DFT results

HfTi2Si2 (P4/mbm, #127), neutral point defect V_Ti, cell size N_atoms = 30 by HISS => electronic density of states near the Fermi level (within about 0.4 eV) 0.488 states/eV per atom
FeRh2Sn (I4/mmm, #139), neutral point defect Fe_Sn, 32 atoms per supercell, pure elements as reference by DFT-r2SCAN => E_form 0.9 eV
Sn2WMo2S10 (Cm, #8), isolated sheet, 1 ML by r2SCAN+D3(BJ) => cleaving energy 0.4 J m-2
Sr4RuO6 (R-3c, #167) by DFT-HSE06 => max. atomic spin moment ms 1.577 μB
Ti6N5 (C2/m, #12), neutral point defect V_N (site 1 of 3), N-rich limit, 33-atom supercell by DFT-PBEsol => E_form 3.7 eV
BaIn (Cmcm, #63) by DFT-HSE06 => electronic density of states near the Fermi level (within about 0.2 eV) 0.240 states/eV per atom
SnZnHg2S4 (P-42m, #111) by DFT-r2SCAN => hole effective mass (harmonic mean over directions) 0.654 mₑ
YCuP (P63/mmc, #194), neutral point defect Y_i, cell size N_atoms = 24 by DFT-HSE06 => electronic density of states near the Fermi level (within about 0.4 eV) 0.253 states/eV per atom
La2TiIr3Si4 (C222, #21), point defect As_Si (site 2 of 3), 1 out of 12 by vdW-DF2 => substitutional energy 0.5 eV
4H-Ag (P63/mmc), Li substituting for Ag (site 2 of 2), 1 in 36 by DFT-r2SCAN => electronic density of states near the Fermi level (within about 0.4 eV) 0.263 states/eV per atom
ZnAl2O4 spinel (Fd-3m) by DFT (LDA) => computed maximum bandgap in the neighbourhood of the Fermi energy 4.211 eV, computed E_gap (HOMO-LUMO) 4.211 eV
CaLa2Pt2 (P4/mbm, #127) by DFT-HSE06 => electronic density of states near the Fermi level (within about 0.4 eV) 0.640 states/eV per atom
Sn3S5Se (P31m) by DFT (LDA) => volume per atom 22 Å^3/atom
Fe2CoAl4 (I4/mmm, #139) by DFT-HSE06 (remark: doubtful: the average over energy may be far from the value at the Fermi level itself, and can even change the other way) => electronic density of states near the Fermi level (within about 0.4 eV) 0.270 states/eV per atom
LiLa2FeO6 (R-3, #148), point defect Rh_Fe, 1 out of 4 by DFT-r2SCAN (remark: not the ground state) => lattice parameter a 5.485 Å, c-axis length 13.13 Å, average distance from the impurity site to the 6 nearest atoms 1.939 Å, ΔV_atom/V_atom 1.727 %
La3YSc4Pt8 (I4/mmm) by DFT-PBEsol => volume per atom 20 Å^3/atom
PtCu8 (I4/mmm, #139), neutral point defect N_i, 27 atoms per supercell, pure elements as reference by DFT-r2SCAN => E_form 2.1 eV
Ca3SnSe4 (P4/mmm, #123), (110) facet, 14.7 Å thick by DFT-PBEsol => surface energy 0.4 J m-2
YTe2 (P4/nmm) by HSE03 (remark: doubtful) => electronic density of states near the Fermi level (within about 0.4 eV) 0.123 states/eV per atom
Ga5AlP4As2 (Cm, #8), (010) facet, 17.5 Å thick by PET-OMat-S (machine-learned potential) => surface energy 0.6 J m-2
V3TeSe5 (Cm) by rMS-RPBEl (remark: doubtful: it includes the strain energy of another functional's geometry) => ΔE_mix vs. C2/m VTe2 and C2/m VSe2 -27.65 meV atom⁻¹
La2Ni2O5 (P42/m, #84) by r2SCAN+rVV10 => volume per atom 13 Å^3/atom
SrIr4Ga2Ge4, slab model of the (001) surface, about 9 Å thick, orientation given in the ordered crystal's axes, with tin in place of the outermost germanium by DFT-PBEsol => WF 4.6 eV
InNbO4 (Pnc2, #30), point defect Si_In, 1 out of 4 by PBEsol+SOC => total magnetic moment per cell 0.986 μB, max. atomic spin moment ms 0.437 μB, magnitude of the largest atomic orbital magnetic moment 0.019 μB
Ru3CoNi2Al6 (I4/mmm, #139), neutral point defect Co_Ru (site 2 of 2), cell size N_atoms = 24 by DFT-PBEsol => electronic density of states near the Fermi level (within about 0.4 eV) 0.335 states/eV per atom
Rb2SrZn2S4 (C2/m, #12) by DFT-r2SCAN => average S nearest-neighbor distance 2.343 Å
BaCu6SeTe6 (P2), Sb substituting for Te (site 2 of 4), 1 in 12 by BEEF-vdW (remark: doubtful: it includes the strain energy of another functional's geometry) => substitutional energy 0.7 eV
SrCuZnGe2 (P4/nmm, #129), (100) facet, 6.4 Å thick by MACE-MPA-0 (machine-learned potential) => surface energy 0.7 J m-2
RbCaCO3F (P-6m2, #187), (11-20) facet, 7.7 Å thick by DFT-r2SCAN => electron affinity 1.3 eV
Pb7SnS8 (I4/mmm, #139) by DFT-HSE06 => computed maximum bandgap in the neighbourhood of the Fermi energy 0.447 eV, computed E_gap (HOMO-LUMO) 0.447 eV
Pt2Al3 (P-3m1, #164), point defect Na_Pt, 1 out of 18 by OFR2 => electronic density of states near the Fermi level (within about 0.4 eV) 0.200 states/eV per atom
Pd2Zn5, slab model of the (100) surface, thickness t ≈ 13 Å by GAM => computed Eg 0.0 eV